Computed values

| Crystal | Symmetry | System | Theory | Remark | Result |
|---|---|---|---|---|---|
| LaInTeO6 | P312 | holes in the valence band | r²SCAN+SOC | - | Seebeck coefficient at 900 K and a carrier concentration of 1e+18 cm⁻³ 873 μV/K; Seebeck coefficient at 900 K and a carrier concentration of 1e+19 cm⁻³ 674 μV/K; Seebeck coefficient at 900 K and a carrier concentration of 1e+20 cm⁻³ 476 μV/K; Seebeck coefficient at 900 K and a carrier concentration of 1e+21 cm⁻³ 278 μV/K |
| ordered GeTe0.5S0.5 | P21/m | at 300 K | r²SCAN | - | median mean free path of heat carriers 4.1 nm; median vg of heat-carrying phonons 1.5 km/s; median heat-carrier lifetime 2.9 ps |
| C12H24CaCl2N6O7 | C2 | - | r²SCAN+rVV10 | - | mean vibrational wavenumber of the Ca sublattice 216 1/cm; mean vibrational wavenumber of the C sublattice 894 1/cm; mean vibrational wavenumber of the O sublattice 422 1/cm; mean vibrational wavenumber of the N sublattice 736 1/cm; mean vibrational wavenumber of the H sublattice 1690 1/cm; mean vibrational wavenumber of the Cl sublattice 122 1/cm |
| Ca4SbPO | I4mm | - | r²SCAN | - | strongest infrared line wavenumber 394 1/cm; maximum IR mode intensity 1253 km/mol; summed IR intensity ΣI_IR 4479 km/mol; highest polar LO phonon frequency 436 1/cm |
| YbCuSb | P63/mmc | - | r²SCAN+SOC | The undoped crystal's own electrons and holes change the coefficient by 10 μV/K or more up to 10²¹ per cm³ at 300 K, up to 10²¹ at 600 K and up to 10²¹ at 900 K, and the second set's often at heavier doping and lower temperature too. Those values, of which some even have their sign reversed, hang on the overlap, and on giving electrons and holes the same relaxation time. r2SCAN can close a real gap | intrinsic carrier conc. (T = 300 K) 1.1e+21 per cm³; intrinsic carrier conc. (T = 600 K) 2e+21 per cm³; intrinsic carrier conc. (T = 900 K) 3.3e+21 per cm³ |
| PdTiO4 | Cmmm | at 300 K | r²SCAN | - | 50% thermal conductivity accumulation frequency 119 1/cm; 90% thermal conductivity accumulation frequency 272 1/cm |
| KVP2S7 | C2 | at 300 K | r²SCAN | - | median speed of heat-carrying phonons along the highest-κ direction 1.3 km/s; median relaxation time τ of the heat carriers in the direction of maximum thermal conductivity 0.98 ps |
| TiO2-II | Pbcn | - | r²SCAN | - | temperature coefficient of the conduction band edge at 300 K (fixed lattice) -0.20 meV/K; zero-point shift ΔE_CBM excluding lattice expansion -263 meV; phonon-induced CBM shift at T = 300 K in a fixed cell -286 meV |
| SrAg2SiSe2S2 | C2 | - | r²SCAN | - | static dielectric constant ε0 14 |
| Cu2HgSiSe4 | I-42m | - | r²SCAN+SOC | The undoped crystal's own electrons and holes change the coefficient by 10 μV/K or more up to 10¹⁸ per cm³ at 300 K, up to 10¹⁹ at 600 K and up to 10²⁰ at 900 K, and the second set's often at heavier doping and lower temperature too. Those values, of which some even have their sign reversed, hang on the gap, and on giving electrons and holes the same relaxation time. r2SCAN usually makes a gap too narrow. HSE06 gives these bands a gap of 0.88 eV | intrinsic carrier conc. (T = 300 K) 7.2e+16 per cm³; intrinsic carrier conc. (T = 600 K) 1.8e+18 per cm³; intrinsic carrier conc. (T = 900 K) 8.5e+18 per cm³ |
| TeOF2 | P21 | - | r²SCAN+rVV10 | - | largest phonon frequency in the Brillouin zone 822 1/cm; maximum longitudinal phonon frequency at the Gamma point 819 1/cm; average phonon frequency 297 1/cm; ΘD from the first moment of the phonon DOS 570 K; max. phononic bandgap width 80 1/cm; zero-point energy (ZPE) 55.2 meV per atom |
| perovskite lanthanum rhodium oxide | - | - | r²SCAN+SOC | The undoped crystal's own electrons and holes change the coefficient by 10 μV/K or more up to 10¹⁸ per cm³ at 600 K and up to 10¹⁹ at 900 K, and the second set's often at heavier doping and lower temperature too. Those values, of which some even have their sign reversed, hang on the gap, and on giving electrons and holes the same relaxation time. r2SCAN usually makes a gap too narrow. HSE06 gives these bands a gap of 2.12 eV | intrinsic thermopower at 600 K -209 μV/K; intrinsic thermopower at 900 K -238 μV/K |